At the DFT (r2SCAN) level, Mg3Si2GeSb6 (P31m) shows a density of states within about 0.4 eV of the Fermi level of 0.361 states/eV per atom. According to LDA (VWN), Sn5Si6 (C2/c) has a density of states within about 0.4 eV of the Fermi level of 0.464 states/eV per atom. According to DFT (PBEsol), Mg2Mn3AlSe8 (R-3m) has a density of states within about 0.4 eV of the Fermi level of 0.401 states/eV per atom, a spin polarisation near the Fermi level of 49.37 % and a largest spin moment on one atom of 3.705 μB. At the DFT (r2SCAN) level, LaFe3Si2 (P6/mmm) (magnetic moments reversed on every other (0001) plane) shows a density of states within about 0.4 eV of the Fermi level of 0.655 states/eV per atom and a largest spin moment on one atom of 2.290 μB. At the PBE+D3(BJ) level, Ti3MoS7Se (P3m1) ([11-20] axis strained uniaxially by +3.6%) (remark: doubtful) shows a density of states within about 0.4 eV of the Fermi level of 0.335 states/eV per atom. At the r²SCAN+rVV10 level, InB2P3 (Cmcm) shows a density of states within about 0.4 eV of the Fermi level of 0.141 states/eV per atom. According to rev-vdW-DF2, Sn4PtTe10 (P-3m1) (P = 2 GPa) has a density of states within about 0.4 eV of the Fermi level of 0.533 states/eV per atom. At the DFT-LDA level, Ta2TiMoS8 (Pmm2) (biaxially strained by +1% in the (010) plane) shows a density of states within about 0.4 eV of the Fermi level of 0.631 states/eV per atom. According to DFT (PBEsol), CoNiSi4 (C2/m) has a density of states within about 0.4 eV of the Fermi level of 0.195 states/eV per atom. At the DFT-LDA level, rhombohedral B13N2 (P = 4 GPa) shows a density of states within about 0.4 eV of the Fermi level of 0.177 states/eV per atom. At the DFT (PBEsol) level, MoCr3O8 (P2/m) shows a density of states within about 0.4 eV of the Fermi level of 0.356 states/eV per atom, a spin polarisation near the Fermi level of 56.22 % and a largest spin moment on one atom of 2.303 μB. According to DFT (PBEsol), CaTiCo10 (P6/mmm) (biaxially strained by -1.5% in the (0001) plane) (remark: doubtful) has a density of states within about 0.4 eV of the Fermi level of 1.381 states/eV per atom, a spin polarisation near the Fermi level of -62.19 % and a largest spin moment on one atom of 1.568 μB. According to DFT (PBEsol), Cu8SbAs3 (Amm2) (biaxially strained by +0.5% in the (010) plane) has a density of states within about 0.4 eV of the Fermi level of 0.314 states/eV per atom. According to DFT (PBE), NaSb3O9 (P6/mmm) (+2% biaxial strain in the (0001) plane, other dimensions held) (remark: doubtful) has a density of states within about 0.4 eV of the Fermi level of 0.537 states/eV per atom and an energy relative to the unstrained cell of 11.89 meV/atom. At the DFT (PBE) level, NaVS2 (C2/m) shows a density of states within about 0.4 eV of the Fermi level of 0.654 states/eV per atom and a largest spin moment on one atom of 1.705 μB. According to DFT (r2SCAN), C14 YRu2 has a density of states within about 0.4 eV of the Fermi level of 1.029 states/eV per atom. According to DFT (PBE), ZrTi4V2N7 (R3m) (biaxially strained by +2% in the (0001) plane) has a density of states within about 0.4 eV of the Fermi level of 0.575 states/eV per atom and a mean in-plane stress, positive in tension of 9.165 GPa. At the revPBE level, Nb4C3Si (P63/mmc) shows a density of states within about 0.4 eV of the Fermi level of 0.435 states/eV per atom. At the DFT (r2SCAN) level, FeRu (Pm-3m) (biaxially strained by -1% in the (001) plane) shows a density of states within about 0.4 eV of the Fermi level of 0.928 states/eV per atom and a largest spin moment on one atom of 2.917 μB. According to DFT (r2SCAN), Ni7Sn4 (P-6m2) has a density of states within about 0.4 eV of the Fermi level of 0.565 states/eV per atom. According to DFT (PBEsol), cubic cobalt diselenide (Pa-3) has a density of states within about 0.4 eV of the Fermi level of 0.716 states/eV per atom, a largest spin moment on one atom of 0.014 μB and a spin polarisation near the Fermi level of 0.17 %. At the DFT (r2SCAN) level, Co2Si (Pnma) (no spin) shows a density of states within about 0.4 eV of the Fermi level of 0.897 states/eV per atom. According to DFT (PBE), TaSiC2 (P3m1) (-1% biaxial strain in the (0001) plane) has a density of states within about 0.4 eV of the Fermi level of 0.350 states/eV per atom, an energy relative to the unstrained cell of 3.375 meV/atom and a mean in-plane stress, positive in tension of -4.256 GPa. At the DFT (PBE) level, Cr2WMoN4 (P3m1) (biaxially strained by -3.6% in the (0001) plane) (remark: doubtful) shows a density of states within about 0.4 eV of the Fermi level of 0.547 states/eV per atom. At the DFT (r2SCAN) level, LiCuTi4S8 (F-43m) (remark: doubtful) shows a density of states within about 0.4 eV of the Fermi level of 0.475 states/eV per atom. According to revTPSS, Pt3Sn7 (Im-3m) has a density of states within about 0.4 eV of the Fermi level of 0.432 states/eV per atom. At the SCAN level, Li3Ru3PdO8 (R-3m) (remark: doubtful: the run may have ended in a false, metastable or unconverged electronic or spin state) shows a density of states within about 0.4 eV of the Fermi level of 0.692 states/eV per atom and a largest spin moment on one atom of 0.000 μB. At the AM05 level, MnFe2Pd9 (P4/mmm) shows a density of states within about 0.4 eV of the Fermi level of 0.926 states/eV per atom, a spin polarisation near the Fermi level of -33.16 % and a largest spin moment on one atom of 3.883 μB. According to DFT (PBE), LiMn2S4 (Fd-3m) ([110] axis strained uniaxially by -0.75%) (remark: doubtful) has a density of states within about 0.4 eV of the Fermi level of 0.486 states/eV per atom and a spin polarisation near the Fermi level of -67.44 %. At the DFT (PBEsol) level, ζ-FeZn13 (biaxially strained by +1.5% in the (001) plane) shows a density of states within about 0.4 eV of the Fermi level of 0.298 states/eV per atom and a mean in-plane stress, positive in tension of 2.272 GPa. At the DFT (PBE) level, Li9Ge4 (P63/mmc) (+2.4% uniaxial strain along [0001]) shows a density of states within about 0.4 eV of the Fermi level of 0.214 states/eV per atom, an energy relative to the unstrained cell of 3.048 meV/atom and a uniaxial stress, positive in tension of 2.312 GPa. According to DFT (PBE), HfTaC2 (Pm) (sheared by +4.5% between the [001] and [010] axes) has a density of states within about 0.4 eV of the Fermi level of 0.255 states/eV per atom, an energy relative to the unstrained cell of 17.36 meV/atom and a shear stress of 10.36 GPa.